Calculated properties

MoWSe$_2$Te$_2$ [P3m1] | SCAN (remark: doubtful: it includes the strain energy of another functional's geometry) | heat of formation -0.34 eV/atom
PtNbSe$_4$ [C2/m] | vdW-DF2 | heat of formation -0.49 eV/atom
LiCsH$_4$SO$_5$ [Cm] | r2SCAN meta-GGA (remark: doubtful: it includes the strain energy of another functional's geometry) | heat of formation -1.51 eV/atom
SnGeSe$_2$ [Pmn2$_1$] | vdW-DF | heat of formation -0.41 eV/atom
TaBiCa$_2$O$_6$ [I4/m] | r2SCAN meta-GGA (remark: doubtful: it includes the strain energy of another functional's geometry) | heat of formation -2.69 eV/atom
VTaCN [R3m] | DFT (PBEsol) | heat of formation -0.89 eV/atom
Pb2RuSnO6 [P4/mmm] | DFT (PBE) (remark: doubtful: it includes the strain energy of another functional's geometry) | heat of formation -1.14 eV/atom
Ga3ScO6 [R-3], R-3 order with 29% unlike pairs | MACE-MPA-0+D3(BJ) (machine-learned potential) | heat of formation -2.47 eV/atom